First-principles data

When Ta2NbMo3 [R-3m] is calculated with HSE, the bulk elastic modulus is 241 GPa.

We ran PET-OMat-S (machine-learned potential) on V4ZnSnC2 [P-6m2] and found that its frequency of the lowest Γ-point optical mode (negative values denote imaginary frequencies) is 83.30 1/cm.

When C3IN [P21/m] (under 3 GPa pressure) is calculated with LDA (remark: doubtful), the harmonic mean of the directional hole effective masses is 3.105 mₑ.

When Ca2NiN2 [C2/m] (-1% uniaxial strain along [010]) is calculated with optB88-vdW, the density of states within about 0.2 eV of the Fermi energy is 0.388 states/eV per atom.

When Sn2ZnN [P63/mmc] is calculated with GGA-PBEsol, the calculated bandgap energy is 0.00 eV.

We ran GGA-PBEsol on NbW7 [P4/mmm] (+3.6% [110] uniaxial strain, lateral dimensions fixed) and found that its density of states within about 0.2 eV of the Fermi energy is 0.389 states/eV per atom, its strain energy per atom is 31.32 meV atom⁻¹ and its uniaxial stress σ (positive in tension) is 16.79 GPa.

When WSBr4 [P-1] is calculated with GLLB-SC, the calculated minimum direct band gap is 2.417 eV.

We ran r²SCAN+D3(BJ) on La2PbI2 [R-3m] and found that its effective mass of electrons is 0.41 mₑ.

We ran PBEsol+DMFT on trirutile Ta2VO6 (+1% equibiaxial strain in (001)) (remark: not the ground state) and found that its calculated bandgap energy is 2.12 eV.

When Ba4BiTe2Br [I4/mmm] is calculated with r²SCAN (remark: doubtful), the effective mass of electrons is 0.38 mₑ.

When Ti12FeCo3 [C2/m] (-2% equibiaxial strain in (001)) is calculated with EAM (force field), the volume per atom is 15.6 A^3/atom.

We ran r²SCAN on NaGaAsH [P63mc] and found that its bulk elastic modulus is 39 GPa.